Calculated properties

BaCoO3 (Cmcm), (100) surface, 5.7 Å film by r2SCAN+rVV10 -> CBM depth below vacuum 3.3 eV
BaNiF4(010) surface (Cmc2_1), t_film = 21.6 Å by PBEsol -> CBM depth below vacuum 5.1 eV
Bi3SbS6 (Cmc21), (110) surface, 8.5 Å film by PBEsol -> CBM depth below vacuum 4.4 eV
ordered Cs0.5K0.5CdP(11-20) surface (P-3m1), t_film = 6.6 Å by r²SCAN -> CBM depth below vacuum 2.9 eV
LaOH(110) surface (F-43m), t_film = 11.9 Å by r²SCAN -> CBM depth below vacuum 0.9 eV
AgCdInSe3(010) surface (Cm), t_film = 6.4 Å by r²SCAN -> CBM depth below vacuum 4.2 eV
Na5HCl4(100) surface (I4/mmm), t_film = 7.8 Å by TPSS -> CBM depth below vacuum 1.6 eV
Cs2TeI4(101) surface (I4/mmm), t_film = 6.4 Å by HSE06 -> CBM depth below vacuum 2.9 eV
CaGa2SiN4(100) surface (I-42m), t_film = 4.9 Å by r²SCAN -> CBM depth below vacuum 4.5 eV
Tl2HgBr4(001) surface (C2/m), t_film = 7.4 Å by HSE06 -> CBM depth below vacuum 2.9 eV
ordered Sn0.6Ge0.4S0.4Se1.6 (Cm), freestanding sheet, 1-layer by sX-LDA (remark: doubtful) -> CBM depth below vacuum 5.7 eV
RaMg2S3(010) surface (Immm), t_film = 13.0 Å by r2SCAN+D4 -> CBM depth below vacuum 2.4 eV
HfSSe (Cm), freestanding sheet, 1-layer by HISS+SOC -> CBM depth below vacuum 4.8 eV
InSiS3, sheet by r²SCAN -> CBM depth below vacuum 4.2 eV
MgCd2STe2(11-20) surface (P3m1), t_film = 8.8 Å by r²SCAN -> CBM depth below vacuum 3.8 eV
Bi2InO4F(010) surface (C2/m), t_film = 3.4 Å by HSE06 -> CBM depth below vacuum 2.7 eV
Rb2LiRhBr6(11-20) surface (P-3m1), t_film = 14.5 Å by HSE06 -> CBM depth below vacuum 4.0 eV
InAl4As4Sb (R3m), (11-20) surface, 4.1 Å film by SG4 -> CBM depth below vacuum 3.6 eV
FeBi2F8(110) surface (C2/m), t_film = 11.5 Å by PBEsol -> CBM depth below vacuum 3.5 eV
Ca4O3F2(001) surface (C2/m), t_film = 14.3 Å by LDA -> CBM depth below vacuum 1.6 eV
Sn5S6 (C2/m), (010) surface, 11.2 Å film by r2SCAN+rVV10 -> CBM depth below vacuum 4.4 eV
InGa3Al2P6(100) surface (C2), t_film = 5.9 Å by r2SCAN+D3(BJ)-ATM -> CBM depth below vacuum 4.9 eV
Rb2PBr5(100) surface (I4mm), t_film = 11.6 Å by PBEsol -> CBM depth below vacuum 3.5 eV
YAsSe(010) surface (Pnma), t_film = 3.9 Å by HSE12s -> CBM depth below vacuum 4.8 eV
KZnP (P63/mmc), (11-20) surface, 6.1 Å film by LDA -> CBM depth below vacuum 3.2 eV
Hf3Se4Te2 (C2/m), freestanding sheet, 2-layer by r²SCAN -> CBM depth below vacuum 4.9 eV
InGa4N2As3(11-20) surface (R3m), t_film = 7.4 Å by LDA -> CBM depth below vacuum 4.0 eV
ordered PbSe0.4Te0.6(100) surface (Immm), t_film = 6.7 Å by HISS (remark: doubtful: the cells may differ in a second way, such as a distortion that only some of them made, so their differences needn't come from the stated change) -> CBM depth below vacuum 4.1 eV
In3AsS3 (Cm), (010) surface, 8.1 Å film by PBEsol -> CBM depth below vacuum 4.4 eV
CaO2(100) surface (Pna2_1), t_film = 3.5 Å by r²SCAN -> CBM depth below vacuum 2.1 eV
BaCaSn, film, in (001) orientation,, about 10 Å thick, with strontium in place of the outermost barium by MVS -> CBM depth below vacuum 1.9 eV
ordered W0.6Mo0.4SSe (Cm), freestanding sheet, 1-layer by rVV10 (remark: doubtful) -> CBM depth below vacuum 4.0 eV